Computed values

Task: estimate the DFT-LDA result for 1T-VTe2 [P-3m1] (-1.5% biaxial strain in the (0001) plane).
Answer: net magnetic moment 0.16 μB per atom

Q: What does PET-MAD-S 1.6 (machine-learned potential) give for C2GeSi9 [P3m1, trigonal]?
A: The shear modulus (Hill average) is 64.47 GPa, the Young's modulus (Hill average) is 159.9 GPa, the elastic constant C11 is 175.1 GPa, the elastic constant C12 is 53.82 GPa, the elastic constant C13 is 52.92 GPa and the elastic constant C33 is 268.2 GPa.